Computed values

With DFT (PBEsol), we obtain for the (100) surface of MgZn3S4 in Pmn21 (3.8 Å film) an electron affinity of 3.17 eV. With HSEsol, we obtain for a neutral Se vacancy (next to 1 Bi and 5 Sb) in a sheet of BiSb3Se2Te4 (20-atom cell) an electron affinity of 4.17 eV.